Calculated properties

Compound & Space group & Case & Theory & Remark & Result \\
\hline
gaseous ZnMe(CH2Ph) & - & name: (benzyl)(methyl)zinc & G0W0@ωB97X-D3(BJ)//ωB97X-D3(BJ) & not checked against measurements & negative of the energy of occupied level 20 relative to vacuum, counted from the highest, degenerate levels grouped 21.4 eV; negative of the energy of occupied level 21 relative to vacuum, counted from the highest, degenerate levels grouped 21.6 eV; negative of the energy of occupied level 22 relative to vacuum, counted from the highest, degenerate levels grouped 23.3 eV; negative of the energy of occupied level 23 relative to vacuum, counted from the highest, degenerate levels grouped 23.9 eV; negative of the energy of occupied level 24 relative to vacuum, counted from the highest, degenerate levels grouped 26.2 eV \\
amorphous mixed oxide of indium, gallium and zinc in the atomic proportions 10:1:1 & - & O atom (bonded to 2 In and 1 Ga; 3.18 Å from the defect) at an O vacancy (charge 0; the missing O was bonded to 2 In, 1 Ga and 1 Zn; nearest metals In at 1.4 Å, Ga at 1.7 Å, In at 2.5 Å, Zn at 2.6 Å and In at 3.5 Å) & LAK on r2SCAN geometries & such values missed their lab check; a learned potential made the glass & ¹⁷O quadrupolar coupling constant C_Q 4.73 MHz \\
InGaZnO4 & P2/m & Sn on Ga's site next to Zn on Ga's site, Ga and Zn ordered in rows, charge +1, spin 1/2, about C1 symmetry, nucleus: Ga with 5 O at 1.85 to 2.15 Å, 1.94 Å from the atom with the most spin & PBEsol on HSE06 geometries & - & ⁶⁹Ga quadrupole coupling constant 12.3 MHz; N↑ − N↓ in the atom's Voronoi cell -0.005 electrons \\
a free-standing (10-10) film of 10 cation layers cut from α (corundum, R-3c) Ga2O3 & - & indexed on a 5.0 × 5.0 × 13.4 Å cell, with 7 H2O taken up on each face per 67 Å² cell & r2SCAN+rVV10 & not checked against measurements; some molecules are loosely bound and turn easily; sensitive to the arrangement of H & average bond length d_avg in cation layer 1 counted from the side where the vacuum level is higher 1.977 Å; average bond length d_avg in cation layer 2 counted from the side where the vacuum level is higher 1.979 Å; average bond length d_avg in cation layer 3 counted from the side where the vacuum level is higher 1.983 Å; average bond length d_avg in cation layer 4 counted from the side where the vacuum level is higher 1.983 Å; average bond length d_avg in cation layer 5 counted from the side where the vacuum level is higher 1.983 Å; average bond length d_avg in cation layer 6 counted from the side where the vacuum level is higher 1.983 Å \\